Calculated properties

pristine RuAl (110) facet, surface Ru atom (bonded to 6 Al and 4 Ru, and to 2 Si of the adsorbate; 0.1 Å above the adsorbate-free surface's top heavy atom) beside reacted Si2Cl6 (split into Cl3Si2 (on Ru) and 3 × Cl (on Al and Ru)), coverage 1.00 per nm² | r²SCAN+rVV10 (remark: other products may be lower) | minimum Ru–Al bond length: 2.56 angstrom | largest bonded Ru–Al distance: 2.71 angstrom | Ru-Ru bond length (min): 3.01 angstrom | maximum Ru–Ru bond length: 3.08 angstrom | shortest Ru(surface)–Si(adsorbate) bond length: 2.22 angstrom | longest Ru–Si bond length to the adsorbate: 2.32 angstrom